According to PBEsol, a thin film exposing the (100) face of ZrIn3 (about 11 Å thick) has a lattice constant a of 4.222 Å, a lattice constant b of 9.774 Å, a mean distance to the nearest neighbour of 3.005 Å and a height between the outermost atoms of 8.712 Å.

According to PBEsol, In2Se5 (space group I4/m) has a static dielectric constant of 22.

At the r²SCAN+D3(BJ) level, a neutral vacant tellurium site (site 4 of 4) in InSb4Te7 (space group P-3m1) (36-atom cell, from the pure elements) shows a formation energy of 1.6 eV.

According to PBEsol, NiZn5 (space group Amm2) has a volume of 13 Å³/atom.

According to optPBE-vdW, the (11-20) facet of Ga3B2NP4 (space group R3m) (3.4 Å film) has an electron affinity of 4.0 eV.

At the r2SCAN level, a neutral H interstitial in tetragonal PdO (space group P42/mmc) (32-atom cell, O-rich) shows a formation energy of 0.4 eV.

At the rVV10 level, ordered W0.5Mo0.5Se0.5Te1.5 (space group Pmn21) shows a bulk modulus of 42 GPa.

According to LDA, the (010) facet of Cr4N (space group Fdd2) (4.6 Å film) (remark: doubtful) has a magnetic moment of 0.2 μB/atom.

According to HSE12s, the (010) facet of K2VCl3F (space group Immm) (7.3 Å film) (remark: not the ground state) has a largest spin moment on one atom of 2.453 μB.

According to SevenNet-0 (machine-learned potential), the (010) facet of Ba2SrTaO6 (space group C2/m) (6.0 Å film) has a surface energy of 0.7 J/m2.

According to PET-OMat-S (machine-learned potential), the (101) surface of Nb2Si (space group I4/mcm) (3.9 Å film) has a surface energy of 2.2 J/m2.

At the r2SCAN level, a silver-for-copper substitution (site 2 of 5) in Y2Cu7Al (space group P-4m2) (1 in 28) shows a lattice constant a of 3.812 Å, a lattice constant c of 11.05 Å, a mean distance from the doped site to its 8 nearest neighbours of 2.637 Å and a change in volume per atom of 0.912 %.

At the HSE06 level, the (100) facet of VPt7 (space group I4/mmm) (5.8 Å film) shows a theoretical band gap of 0.0 eV.

At the HSE06 level, Pb2GeTeSe2 (space group C2/m) (remark: doubtful: it includes the strain energy of another functional's geometry) shows an energy of mixing from Pb2GeTe3 and Pb2GeSe3 in the Immm structure of 6.615 meV/atom.

According to TM, a neutral La vacancy in CaMg2LaAg4 (space group R-3m) (32-atom cell) has a density of states within about 0.4 eV of the Fermi level of 0.547 states/eV per atom.

At the PBEsol level, a tungsten-for-chromium substitution in SrMnCr2O8 (space group P-3) (1 in 6) (remark: not the ground state; doubtful) shows a theoretical widest gap near the Fermi level of 0.930 eV.

According to v2-sregTM, Ta3Pd2 (space group I4/mmm) has a density of states within about 0.4 eV of the Fermi level of 0.733 states/eV per atom.

According to MS0, an iron-for-zinc substitution (site 3 of 4) in MgZn2O3 (space group Amm2) (1 in 8) has a net spin moment of the cell of 4.063 μB and a largest spin moment on one atom of 3.616 μB.

According to N12, the (0001) surface of Ta3S4 (space group P63/m) (8.3 Å film) has a density of states within about 0.2 eV of the Fermi level of 0.599 states/eV per atom.

At the r²SCAN+rVV10 level, a nickel-for-palladium substitution (site 1 of 2) in TiAl3-type Pd3In (1 in 24) shows a substitution energy of 0.7 eV.

According to PBEsol, the (001) facet of CoSe2 (cobalt diselenide) (space group Fd-3m) (9.6 Å film) has a density of states within about 0.2 eV of the Fermi level of 0.768 states/eV per atom.

At the r2SCAN level, the (10-10) facet of Zr6CuTe2 (space group P-62m) (19.7 Å film) shows a mean distance to the nearest neighbour of 2.825 Å, a distance between the film's outermost nuclei of 17.97 Å and a shortest distance between two atoms of 2.631 Å.

According to PBEsol, the (11-20) facet of CaCdPH (space group P63mc) (6.3 Å film) has an ionization potential of 4.5 eV.

According to TASK, a thin film exposing the (0001) face of Ba2NiF6 (about 9 Å thick (on the ordered crystal's own axes), with Pb for the outermost Ba) has a magnetic moment of 0.2 μB/atom.

According to HSE06+D3, InSb3S2Te4 (space group Pm) has a mean distance from S to its 3 nearest neighbours of 2.640 Å.

At the HSE06+D3(BJ) level, Bi substituting for Sn in HfSnS4 (space group C2/m) (1 in 6) shows a theoretical widest gap near the Fermi level of 1.286 eV and a theoretical gap between filled and empty levels of 0.000 eV.

According to r2SCAN, the (100) surface of PtPd6Au2 (space group C2/m) (4.2 Å film) has a density of states within about 0.2 eV of the Fermi level of 2.066 states/eV per atom.

According to HSE12s, the (010) facet of CaMg2Cu2 (space group C2/m) (8.1 Å film) has a work function of 3.4 eV.

At the HSE06 level, a neutral vacant sodium site (site 1 of 2) in Na2ScCrSe4 (space group P2/m) (32-atom cell, from the pure elements) (remark: doubtful: it includes the strain energy of another functional's geometry) shows a formation energy of 2.7 eV.

According to HSE06, a zinc-for-aluminum substitution (site 2 of 4) in ordered SrGa1.5Al2.5 (space group C222) (1 in 15) has a density of states within about 0.4 eV of the Fermi level of 0.204 states/eV per atom.

According to HSE06, tavorite-type LiFeSO4F (remark: doubtful) has a theoretical widest gap near the Fermi level of 4.145 eV.

According to PBEsol, a neutral vacant silver site in ScAgZrS4 (space group Imma) (28-atom cell, from the pure elements) has a formation energy of 1.1 eV.